Computed values

Formula & Symmetry & Case & Functional & Result \\
\hline
ordered Ta0.4Nb0.6N & P-6m2 & Hf on the Ta site (HfTa), 1 in every 8 substituted & r2SCAN meta-GGA & lattice constant a 2.953 Å; lattice constant c 14.40 Å; mean distance from the doped site to its 6 nearest neighbours 2.258 Å; change in volume per atom 0.455 % \\
ordered Hf0.5Ti0.5O2 & P-421m & (100)-oriented surface, film thickness 9.5 Å & HSE06 hybrid DFT & electron affinity 4.0 eV \\
ferroelectric TaLiO3 & - & (11-20)-oriented surface, film thickness 5.1 Å & GGA-PBE & ionization energy 6.4 eV \\
GaAlO3 & - & (100) film, about 12 Å thick (on the ordered crystal's own axes) & GGA-PBEsol & electron affinity 3.7 eV \\